When an O atom (bonded to 3 In at 2.06 to 2.13 Å) in amorphous oxide of In and Zn in the atomic ratio 5:1 (quenched structure 7, no defects) is calculated with LAK on r²SCAN geometries (remark: such values missed their lab check; a learned potential made the glass), the NQCC C_Q for ¹⁷O is 4.42 MHz.

When an O atom (neighbours Ga at 1.83 Å (which has 4 O), Ga at 1.95 Å (6 O), Zn at 1.98 Å (5 O)) in non-crystalline In–Ga–Zn oxide with [In]:[Ga]:[Zn] = 1:2:1 (melt-quench model no. 8, without defects, 1 eV smearing, energy calibration from the experimental ZnO peak position) is calculated with LAK with a full core hole on r²SCAN geometries (remark: such values missed their lab check; a learned potential made the glass), the photon energy at which the O K-edge absorption cross section first reaches 0.25 Mb is 531.57 eV, the O K-edge XAS centroid (528–548 eV) is 538.90 eV, the O K-edge XAS peak position (1st of 3 peaks) is 535.0 eV, the O K-edge XAS peak position (peak 2 of 3) is 539.5 eV and the oxygen K-edge NEXAFS peak position (3rd peak out of 3) is 547.3 eV.

We ran DD-RSH-CAM on Pt on Hf's site in HfZrO4 (P-1) (an ordered alloy) (remark: spin-orbit coupling matters here, and is left out; less sure for a partly filled d or f shell) and found that its (+/0) CTL above the VBM is 1.63 eV, its (+/0) CTL below the CBM is 4.90 eV, its (0/2−) CTL above the VBM is 3.50 eV, its (0/2−) CTL below the CBM is 3.03 eV, its (2−/4−) CTL above the VBM is 5.39 eV and its (2−/4−) CTL below the CBM is 1.14 eV.

When a strontium atom occupying a gallium lattice site in β-Ga2O3 (C2/m, #12) (charge 0, spin 1/2, on the Ga site with 6 O at a mean 2.00 Å, about C1 symmetry, nucleus: O with 2 Ga at 1.90 to 2.09 Å and 1 Sr at 2.39 Å, with the most spin) is calculated with r²SCAN on HSE06 geometries (remark: a lower, rearranged state exists), the ¹⁷O nuclear quadrupole coupling e²Qq/h is -8.76 MHz and the Voronoi atomic spin population ρ is 0.585 electrons.

We ran optB88-vdW//rev-vdW-DF2 on *H2O → *OH + *H on Mo(321) predosed with iodine to 6.3 atoms nm⁻² (1.11 nm² surface supercell) (remark: the same calculation in rev-vdW-DF2 missed its lab check on clean surfaces' barriers) and found that its activation barrier relative to the adsorbed reactant is 0.47 eV, its activation energy of the reverse reaction from the separately adsorbed products is 1.63 eV and its transition-state energy relative to that on the clean surface, both referenced to the gas phase is 0.30 eV.

We ran rev-vdW-DF2 on the band of the skeletal bend at Si bonded to C, N and two O (mixed with the skeletal bend at CH bonded to two C; the 3rd highest in wavenumber of 3 such; one mode per cell) at the reacting site after the step N-H* + SiPh(OMe)3 → N-SiPh(OMe)2* + MeOH on β-Si3N4(0001) covered with NH2 (6.0 nm⁻²) and NH (6.0 nm⁻²) (1.5 nm² supercell) (remark: not checked against measurements; the product may have lower forms; less sure, as it couples to atoms that were held) and found that its infrared intensity I⊥ (per cell, field perpendicular to the surface plane) is 9.2 km/mol.

We ran ωB97M-V//ωB97X-D3(BJ) on the gas-phase dissociation WO2(OtBu)2⁺ → WO(OtBu)2 + O⁺ (remark: not checked against measurements) and found that its E_diss at 0 K is 10.98 eV.

When an O atom (bonded to 2 In and 1 Ga; 2.66 Å from the defect) at interstitial H (charge -1; as H on metal; nearest metals In at 1.7 Å, Ga at 2.4 Å, Ga at 2.9 Å, In at 2.9 Å and In at 3.2 Å) in non-crystalline In–Ga–Zn oxide with [In]:[Ga]:[Zn] = 3:1:1 is calculated with LAK on r²SCAN geometries (remark: such values missed their lab check; a learned potential made the glass; usually not the lowest form at this charge), the NQCC C_Q for ¹⁷O is 5.10 MHz.

We ran DFT-r2SCAN on cleavage through a sheet of Mo on Cu sites in the (100) plane of Cu (Fm-3m) (3.92 Mo per nm² or 1 per 4 primitive cells of the plane, neutral cell, cut between atomic planes 1.79 Å apart, with Mo on the relaxed surface after cleaving) and found that its WF (of the face with Mo) is 4.50 eV.

We ran r²SCAN+rVV10 on HfCp(NMe2)3 adsorbed on bare β-Mo2N(001) (molecular adsorbate, areal density 0.69 nm⁻²) (remark: partly dissociated, with a bond stretched by over 18%; the surface is metastable, as it has a lower form) and found that its shortest C_ads–Mo_surf bond distance is 2.22 Å, its shortest Hf_ads–N_surf bond distance is 2.31 Å, its shortest H_ads–Mo_surf bond distance is 2.03 Å, its largest change in hafnium-carbon bond length on adsorption is 1.559 Å and its largest change in hafnium-nitrogen bond length on adsorption is 0.137 Å.

When the reaction SiH3* → SiH2* + H* (decomposition of an adsorbed fragment; the group's H moves to a surface Ga atom that is two bonds from its site, and its Si atom bonds to a surface Sb atom that is bonded to its site) at two bonded surface atoms (Ga-SiH3 and Sb-H) on otherwise clean GaSb(110) (1.58 nm² cell) is calculated with r²SCAN+rVV10, the zero-point energy difference between transition state and initial state is -0.06 eV and the change in zero-point energy on reaction is -0.02 eV.

When interstitial Fe in wurtzite GaN (P63mc) (charge +3, 5 unpaired electrons) is calculated with DFT-r2SCAN, the Fe-N bond length (3 nearest N atoms) is 1.94 Å, the stretching force constant between iron and each of its 3 nearest nitrogen atoms is 8.9 eV/Å², the Fe-Ga bond length (3 nearest Ga atoms) is 2.43 Å, the stretching force constant between iron and each of its 3 nearest gallium atoms is 7.5 eV/Å², the distance from Fe to each of its 4th through 6th closest Ga neighbors is 2.53 Å and the k_stretch(Fe–Ga) for the 4th–6th nearest Ga is 6.0 eV/Å².

We ran RPBE on r²SCAN geometries on P at an Zr site in a-Ru50Zr50 (mean of the per-site values) (remark: not checked against measurements; a learned potential made the glass; only 1 site gave a value) and found that its E_sub (vs. bulk P and bulk Zr) is 0.32 eV.

We ran rev-vdW-DF2//r²SCAN+rVV10 on the reaction H2S(g) → S(surface) + H2(g) on initially bare Ir(100), after adsorbing 13.6 S per nm² (1.18 nm² cell) (remark: r2SCAN+rVV10 missed its lab check; a rebuilt layer, which a real surface needn't reach) and found that its average reaction energy from zero to this coverage is -1.15 eV.

When a beryllium atom occupying a hafnium lattice site in monoclinic HfO2 (P21/c, #14) (charge -1, spin 1/2, about C1 symmetry, nucleus: Be with 3 O at 1.53 to 1.57 Å and 1 Hf at 2.59 Å, part of the defect, 3.21 Å from the atom with the most spin) is calculated with DD-PBE0 on HSE06 geometries (remark: this charge is never the stable one), the ⁹Be isotropic hyperfine interaction constant a is 0.14 MHz, the ⁹Be dipolar HFC constant A_dip (A∥ = A_iso + 2A_dip) is -0.27 MHz, the CQ(⁹Be) is 2.03 MHz and the Voronoi atomic spin population ρ is 0.000 electrons.

When hydrolysis of the Si–O bond in the SiO2 cluster model Si(OSiH3)(OH)2-OSiH3 by H2O in aqueous solution (without additional explicit water molecules, etchant 1 mol L⁻¹, associative route) is calculated with DLPNO-CCSD(T)/CBS//B3LYP-D4 plus ωB97M-V/SMD solvation (remark: this method missed its lab check; the change with temperature is unreliable), the per-bond log10 TST rate (rate in s⁻¹) in water alone at T = 80 °C is -10.7 and the per-bond log10 TST rate (rate in s⁻¹) in water alone at T = 160 °C is -7.4.

When a ferroelectric o-phase (Pca21) Hf0.5Zr0.5O2 (111) layer between two grounded Ru (0001) contacts (N = 6 cation planes, ordered solid solution, hcp Ru coherently strained to the film, abrupt single-domain slab, P measured from cubic Fm-3m fluorite, one monolayer of Al in place of the top electrode's first plane, polarized toward the top interface) is calculated with TASK on r²SCAN+rVV10 geometries (remark: the same calculation in HSE06 missed its lab check), the n-type SBH (polarization away from the interface) is 2.08 eV, the Φn (P pointing toward the interface) is 1.75 eV, the depth of the valence-band maximum below the electrode Fermi level (P away from the interface) is 3.22 eV and the p-type SBH (polarization into the interface) is 3.56 eV.

We ran DFT-HSE06 on a magnesium atom occupying an aluminum lattice site complexed with a hafnium atom occupying an aluminum lattice site in corundum (Al2O3) (charge +1, spin 1/2, about C1 symmetry, nucleus: Hf with 6 O at 1.97 to 2.14 Å, part of the defect, 4.34 Å from the atom with the most spin) and found that its Voronoi atomic spin population ρ is 0.000 electrons.

We ran LAK on r²SCAN geometries on an O atom (bonded to 2 Ga and 1 Zn at 1.80 to 2.15 Å) in amorphous oxide of Ga and Zn in the atomic ratio 5:1 (quenched structure 6, no defects) (remark: such values missed their lab check; a learned potential made the glass) and found that its NQCC C_Q for ¹⁷O is 5.43 MHz.

We ran RPBE//r²SCAN+rVV10 on the reaction In(CH3)3(g) → In(CH3)2* + CH3* (dissociative adsorption; In(CH3)2 goes to the As atom and CH3 to the Ga atom) at two bonded surface atoms (bare Ga and bare As) on clean GaAs(110) (1.35 nm² cell) (remark: not checked against measurements) and found that its adsorption energy of the reactant before it reacts (negative values mean binding) is 0.17 eV and its reaction energy relative to the separated reactants is -0.37 eV.

We ran HSE06 on r²SCAN geometries on a Ga atom (bonded to 4 O; 2.35 Å from the defect) at two interstitial H from a split H2 (charge 0; as one H on metal and a hydroxyl; the metals nearest to either H are Zn at 1.6 Å, Zn at 1.9 Å, Ga at 2.3 Å, Zn at 2.5 Å and In at 2.7 Å) in non-crystalline In–Ga–Zn oxide with [In]:[Ga]:[Zn] = 3:1:2 (remark: such values missed their lab check; a learned potential made the glass; includes a lasting rearrangement of the glass) and found that its ⁷¹Ga C_Q is -23.6 MHz.

When the 108 O atoms in amorphous In-Ga oxide (In:Ga = 1:2) (defect-free, quenched sample 3) is calculated with r²SCAN with semicore states (remark: such values missed their lab check; a learned potential made the glass), the avg. ¹⁷O QCC magnitude (C_Q, all sites) is 4.31 MHz, the site-averaged magnitude of the ¹⁷O NMR quadrupolar coupling C_Q (78 sites with 3 metal atoms in the first coordination shell) is 5.00 MHz and the site-averaged magnitude of the ¹⁷O NMR quadrupolar coupling C_Q (30 sites with 4 metal atoms in the first coordination shell) is 2.51 MHz.

When a Ga atom (bonded to 3 C, and to Ge of the surface) of intact adsorbed GaEt3 on adsorbate-free Ge(100) with buckled Ge-Ge dimers in a p(2×2) arrangement (surface coverage 0.78 nm⁻²) is calculated with PBEsol ΔSCF on r²SCAN+rVV10 geometries (remark: its lab check passed, but had no case like this; its calibration, in a metal, may not carry over; at best metastable, as a reacted form is lower), the Ga 2p3/2 binding energy (referenced to the vacuum level of the adsorbate-free surface, calibrated to one measured line) is 1120.39 eV.

We ran PBEsol + spin-orbit coupling + Landauer transport on Ta at the Σ = 9 (114)[1-10] symmetric tilt grain boundary in bcc W (taking the place of tungsten atoms, 1.17 solute atoms per square nanometre) (remark: the same calculation in r2SCAN missed its lab check on pure metals' clean boundaries; may not be converged) and found that its excess specific resistance relative to the clean boundary is -0.020 fΩ m², its area-specific resistance is 1.58 fΩ m², its mean probability of electron backscattering at the interface is 56.0 % and its Landauer conductance per unit area is 0.3551 ×10¹⁵ S/m².